Simulation summary

crystal & space group & theory & result \\
\hline
Sc4SiSe3 & I4/mmm & r²SCAN+rVV10 & theoretical density 4.57 g/cm3; E$_{compound}$ − E$_{competing}$ phases 2 meV per atom; cohesive energy per atom 5.37 eV atom⁻¹; total density of states (TDOS) at E$_{F}$ 0.40 per eV per atom \\
HgC$_{3}$NH$_{10}$I$_{3}$ & P2$_{1}$/c, #14 & r²SCAN+rVV10 & theoretical density 3.63 g/cm3; E$_{compound}$ − E$_{competing}$ phases 64 meV per atom; cohesive energy per atom 3.40 eV atom⁻¹ \\